First-principles data

1. the gas-phase ion-pair formation e⁻ + Zr(OMe)3(OSiMe3) → Zr(OMe)2(OSiMe3)⁺ (rearranged) + OCH3⁻ + e⁻: r2SCAN-D4//ωB97X-D3(BJ) (remark: not checked against measurements) thermochemical threshold energy at 0 K 8.90 eV
2. 6-atom Mn cluster on clean Si(100), p(2×2) asymmetric-dimer reconstruction, lowest total energy among the structures sampled, no cluster-surface reaction: rev-vdW-DF2 (remark: the same calculation in r2SCAN+rVV10 missed its lab check; an atom lies within the surface; the intact adatom is only metastable; the flat form isn't level) binding energy per atom against isolated adatoms (positive if bound) 0.38 eV
3. anatase (TiO2), nickel substitutional on titanium, charge +2, spin 1, about C2 symmetry, nucleus: Ti with 6 O at 1.81 to 2.16 Å, 2.16 Å from the atom with the most spin, mean of 2 alike: DFT-HSE06 (remark: a lower, rearranged state exists) net spin on the atom (in its Voronoi cell) -0.016 electrons, net s spin on the atom (in its PAW sphere) -0.001 electrons, net p spin on the atom (in its PAW sphere) -0.002 electrons, net d spin on the atom (in its PAW sphere) -0.015 electrons
4. OsAl in Pm-3m, freestanding (111) thin film (t = 1.12 nm), atomic layers: 13, termination: Al on both faces: PBEsol on rescaled r2SCAN geometries (remark: not checked against measurements) excess energy over the bulk crystal (0 K, surplus atoms referred to Al metal) 0.337 eV/atom, excess energy per nominal surface area (0 K, surplus atoms referred to Al metal) 2.26 J/m²
5. R3m-phase InGaZnO4 doped on the Zn site at B/(B + Zn) = 11.1 at.% (1.4×10²¹ B atoms/cm³), periodically doped crystal, Ga and Zn segregated by layer, neutral dopants in a Cs configuration, cell held at the pristine r2SCAN size and shape, no spin-orbit interaction: LAK on r2SCAN geometries (remark: not checked against measurements; another form is close in energy, and other methods may prefer it) number of free electrons per dopant 1
6. normal Al–O bond near the Al2O3/GaAs interface on the As-terminated (001) face, 2.7 Å into the amorphous Al2O3 from interface 1, the upper As-terminated (001) face of GaAs against Al2O3, total charge 0, reaction: Al-O + H2 → Al-H + H-O: HISS (remark: one path at one site in one model; the bonds that change differ from those named; not checked against measurements) energy of the initial state relative to the neutral site alone and H2 in the gas 0.31 eV, energy of the transition state relative to the neutral site alone and H2 in the gas 1.30 eV, energy of the final state relative to the neutral site alone and H2 in the gas 0.33 eV
7. gas-phase dissociative electron attachment e⁻ + NbCl5(SMe2) → NbCl5⁻ + Me2S: ωB97M-V//ωB97X-D3(BJ) (remark: not checked against measurements) thermochemical threshold energy at 0 K -2.56 eV
8. reaction of SiF2(OH)(CH3) with H2O2 in water to give SiF2(OH)(OCH3) and H2O, non-ionized species at 1 mol·L⁻¹ in pure water, solvent not modeled explicitly: LC-ωPBE-D3(BJ)/SMD//B3LYP-D4 (remark: checked against only a few measurements) Gibbs energy of reaction at 25 °C -313.8 kJ/mol
9. monoclinic ZrO2, bismuth substitutional on zirconium, charge 0, spin 1/2, about C1 symmetry, nucleus: O with 3 Zr at 2.13 to 2.26 Å and 1 Bi at 2.35 Å, 2.35 Å from the atom with the most spin: PBEsol on HSE06 geometries (remark: this charge is never the stable one) isotropic ¹⁷O hyperfine coupling a -20.1 MHz, axial ¹⁷O hyperfine coupling b (A∥ = a + 2b) -8.82 MHz, quadrupole coupling eQVzz/h of ¹⁷O -2.03 MHz, net spin on the atom (in its Voronoi cell) 0.060 electrons
10. additional O atom in a-ZrB2, in one cell, at the highest saddle of the easiest endless path, with nearby atoms B 1.42, Zr 2.08, Zr 2.09, Zr 2.65 Å away: DFT-r2SCAN (remark: a learned potential made the glass) imaginary vibrational frequency of O in the fixed host (lowest of three modes) 151 cm⁻¹, vibrational frequency of O in the fixed host (middle of three modes) 542 cm⁻¹, vibrational frequency of O in the fixed host (highest of three modes) 774 cm⁻¹
11. bulk GaN (P63mc) in which tin occupies 6.25% of the nitrogen positions (impurity density 2.7×10²¹ cm⁻³), periodic neutral impurities, r2SCAN lattice of the undoped host, spin-orbit coupling neglected: TASK on r2SCAN geometries (remark: not checked against measurements) calculated mean energy of the second-lowest majority-spin impurity band in the gap (above the valence band edge) 1.74 eV, calculated bottom of the second-lowest majority-spin impurity band in the gap (above the valence band edge) 1.45 eV, calculated top of the second-lowest majority-spin impurity band in the gap (above the valence band edge) 3.07 eV, filling of the second-lowest majority-spin impurity band in the gap 97 %, share on Sn of the second-lowest majority-spin impurity band in the gap 35 %, share on Sn's neighbors of the second-lowest majority-spin impurity band in the gap 24 %
12. wurtzite Zn0.67Mg0.33O(0001) capacitor with B-terminated ZrB2(0001) electrodes under short-circuit boundary conditions, 8-cation-layer monodomain film, minority cations ordered in zigzag chains, sharp interfaces, AlB2-structure ZrB2 electrodes strained to the film lattice: r2SCAN+rVV10 (remark: this method missed its lab check; carriers spilled into the film in r2SCAN+rVV10, so barriers and fields reflect a pinned band edge, not the interface; includes any change in the interface's bonding) change in the electron barrier on polarization switching (pointing away from the electrode minus toward it) -2.33 eV, effective screening length -0.111 Å